Simulation summary

Calculations on Ni3CoRu4 (space group No. 44) (at p = 20 GPa) with PBEsol+DMFT yield a maximum long-time d-shell magnetic moment in the paramagnetic phase of 0.397 μB, a maximum equal-time d-shell moment of 1.550 μB and a mass enhancement m*/m of 1.414.
Calculations on RuAg3Co2 (space group P3m1) with PBEsol+DMFT yield a maximum long-time d-shell magnetic moment in the paramagnetic phase of 1.315 μB, a maximum equal-time d-shell moment of 1.782 μB and a mass enhancement m*/m of 2.947.
Calculations on Sn3NiSr (space group No. 107) with PBEsol+DMFT yield a maximum long-time d-shell magnetic moment in the paramagnetic phase of 0.042 μB, a maximum equal-time d-shell moment of 0.936 μB and a mass enhancement m*/m of 1.075.
With PBEsol+DMFT, we obtain for MoMgF6 (space group No. 148) a maximum long-time d-shell magnetic moment in the paramagnetic phase of 1.869 μB and a maximum equal-time d-shell moment of 2.092 μB.
Calculations on Pt3Pd2Co3 (space group No. 156) with PBEsol+DMFT yield a maximum long-time d-shell magnetic moment in the paramagnetic phase of 1.622 μB, a maximum equal-time d-shell moment of 1.907 μB and a mass enhancement m*/m of 3.439.
With PBEsol+DMFT, we obtain for SnAuCo2 (space group No. 123) a maximum long-time d-shell magnetic moment in the paramagnetic phase of 0.559 μB, a maximum equal-time d-shell moment of 1.480 μB and a mass enhancement m*/m of 2.020.
Calculations on GaMo (space group No. 141) with PBEsol+DMFT yield a maximum long-time d-shell magnetic moment in the paramagnetic phase of 0.137 μB, a maximum equal-time d-shell moment of 1.796 μB and a mass enhancement m*/m of 1.172.
With PBEsol+DMFT, we obtain for SrNbAsO2 (space group P4/mmm) a maximum long-time d-shell magnetic moment in the paramagnetic phase of 0.056 μB, a maximum equal-time d-shell moment of 1.492 μB and a mass enhancement m*/m of 1.052.
Calculations on TaNi2 (space group Fd-3m) with PBEsol+DMFT yield a maximum long-time d-shell magnetic moment in the paramagnetic phase of 0.084 μB, a maximum equal-time d-shell moment of 1.060 μB and a mass enhancement m*/m of 1.202.
Calculations on RhCaF6 (space group No. 148) with PBEsol+DMFT yield a maximum long-time d-shell magnetic moment in the paramagnetic phase of 0.920 μB and a maximum equal-time d-shell moment of 1.344 μB.
With PBEsol+DMFT, we obtain for NbBaS3 (space group No. 221) (+0.5% isotropic strain within the (001) plane) a maximum long-time d-shell magnetic moment in the paramagnetic phase of 0.198 μB, a maximum equal-time d-shell moment of 1.696 μB and a mass enhancement m*/m of 1.152.
With PBEsol+DMFT, we obtain for Pt3Fe5 (space group No. 119) a maximum long-time d-shell magnetic moment in the paramagnetic phase of 2.664 μB and a maximum equal-time d-shell moment of 2.871 μB.
Calculations on MoNbO5 (space group No. 51) (using the IrMoO5 cell parameters) with PBEsol+DMFT yield a maximum long-time d-shell magnetic moment in the paramagnetic phase of 0.208 μB, a maximum equal-time d-shell moment of 1.594 μB and a mass enhancement m*/m of 1.171.
Calculations on ZrTiAs2Se2 (space group C2/m) with PBEsol+DMFT yield a maximum long-time d-shell magnetic moment in the paramagnetic phase of 0.073 μB, a maximum equal-time d-shell moment of 1.563 μB and a mass enhancement m*/m of 1.050.
Calculations on Ir8Fe (space group No. 139) (+2% isotropic strain within the (001) plane) with PBEsol+DMFT yield a maximum long-time d-shell magnetic moment in the paramagnetic phase of 1.230 μB, a maximum equal-time d-shell moment of 2.214 μB and a mass enhancement m*/m of 1.405.
Calculations on GaFeZr2C (space group No. 123) with PBEsol+DMFT (remark: not the ground state) yield a maximum long-time d-shell magnetic moment in the paramagnetic phase of 1.335 μB, a maximum equal-time d-shell moment of 2.105 μB and a mass enhancement m*/m of 2.390.
With PBEsol+DMFT, we obtain for Bi2PtPdO8 (space group No. 10) (+0.5% isotropic strain within the (100) plane) a maximum long-time d-shell magnetic moment in the paramagnetic phase of 0.240 μB, a maximum equal-time d-shell moment of 1.147 μB and a mass enhancement m*/m of 1.140.
Calculations on Ni4HfS4 (space group No. 121) (+1% isotropic strain within the (110) plane) with PBEsol+DMFT yield a maximum long-time d-shell magnetic moment in the paramagnetic phase of 0.562 μB, a maximum equal-time d-shell moment of 1.056 μB and a mass enhancement m*/m of 3.126.
With PBEsol+DMFT, we obtain for Al2Rh3Mn (space group No. 123) (remark: not the ground state) a maximum long-time d-shell magnetic moment in the paramagnetic phase of 3.921 μB and a maximum equal-time d-shell moment of 4.030 μB.
With PBEsol+DMFT, we obtain for NiSe2 (space group C2/m) (+1.2% biaxial strain in the (001) plane) a maximum long-time d-shell magnetic moment in the paramagnetic phase of 0.195 μB, a maximum equal-time d-shell moment of 1.091 μB and a mass enhancement m*/m of 1.289.
Calculations on Cr8Co (space group I4/mmm) (+3% biaxial strain in the (001) plane) with PBEsol+DMFT yield a maximum long-time d-shell magnetic moment in the paramagnetic phase of 0.947 μB, a maximum equal-time d-shell moment of 2.035 μB and a mass enhancement m*/m of 1.848.
With PBEsol+DMFT, we obtain for Sr2Fe2BiPN (space group Cm) a maximum long-time d-shell magnetic moment in the paramagnetic phase of 0.746 μB, a maximum equal-time d-shell moment of 1.970 μB and a mass enhancement m*/m of 1.702.
Calculations on FeCo3Si2 (space group C2/m) with PBEsol+DMFT yield a maximum long-time d-shell magnetic moment in the paramagnetic phase of 2.185 μB and a maximum equal-time d-shell moment of 2.481 μB.
Calculations on Al3Ru (space group No. 194) with PBEsol+DMFT yield a maximum long-time d-shell magnetic moment in the paramagnetic phase of 0.042 μB, a maximum equal-time d-shell moment of 1.359 μB and a mass enhancement m*/m of 1.052.
Calculations on MnSrSb2 (space group No. 129) ((001) plane strained biaxially by +1.5%, remaining dimensions unchanged) with PBEsol+DMFT yield a maximum long-time d-shell magnetic moment in the paramagnetic phase of 4.701 μB and a maximum equal-time d-shell moment of 4.735 μB.
With PBEsol+DMFT, we obtain for VTi3O8 (space group No. 6) a maximum long-time d-shell magnetic moment in the paramagnetic phase of 0.938 μB and a maximum equal-time d-shell moment of 1.575 μB.
Calculations on Zr4MoHfN6 (space group No. 6) with PBEsol+DMFT yield a maximum long-time d-shell magnetic moment in the paramagnetic phase of 0.153 μB, a maximum equal-time d-shell moment of 1.630 μB and a mass enhancement m*/m of 1.066.
Calculations on D0a Ni3Mo (+0.8% isotropic strain within the (001) plane) with PBEsol+DMFT yield a maximum long-time d-shell magnetic moment in the paramagnetic phase of 0.169 μB, a maximum equal-time d-shell moment of 1.797 μB and a mass enhancement m*/m of 1.350.
Calculations on TaCoNiAl (space group F-43m) with PBEsol+DMFT yield a maximum long-time d-shell magnetic moment in the paramagnetic phase of 0.374 μB, a maximum equal-time d-shell moment of 1.443 μB and a mass enhancement m*/m of 1.417.
Calculations on Ca2LuNi7P3 (space group I-4m2) with PBEsol+DMFT yield a maximum long-time d-shell magnetic moment in the paramagnetic phase of 0.072 μB, a maximum equal-time d-shell moment of 1.002 μB and a mass enhancement m*/m of 1.293.
With PBEsol+DMFT, we obtain for VWO4 (space group Pmn21) a maximum long-time d-shell magnetic moment in the paramagnetic phase of 1.433 μB, a maximum equal-time d-shell moment of 1.982 μB and a mass enhancement m*/m of 2.777.
Calculations on TiRb2Br5 (space group No. 123) with PBEsol+DMFT yield a maximum long-time d-shell magnetic moment in the paramagnetic phase of 1.006 μB and a maximum equal-time d-shell moment of 1.448 μB.